Calculations on an O vacancy (charge +2; 0.7 Å into the amorphous In3GaZn2O8 from the interface; nearest its centre are O at 1.9 Å, O at 2.3 Å and Hf at 2.3 Å) in a stack of amorphous HfO2 on amorphous In3GaZn2O8 with PBEsol on HSE06 geometries (remark: atoms' shifts narrowly missed their lab check; one small model of the interface) yield an initial-state In 3d binding-energy shift caused by the defect (one atom 2.5 Å from the defect's centre, the higher in value of 2 sorts there) of 0.55 eV, an initial-state O 1s binding-energy shift caused by the defect (one atom 2.8 Å from the defect's centre, the lower in value of 2 sorts there) of 0.45 eV, an initial-state O 1s binding-energy shift caused by the defect (one atom 2.8 Å from the defect's centre, the higher in value of 2 sorts there) of 0.54 eV, an initial-state O 1s binding-energy shift caused by the defect (one atom 3.0 Å from the defect's centre) of 0.31 eV, an initial-state O 1s binding-energy shift caused by the defect (one atom 3.1 Å from the defect's centre) of 0.37 eV and an initial-state O 1s binding-energy shift caused by the defect (mean over 2 atoms 3.2 Å from the defect's centre) of 0.24 eV.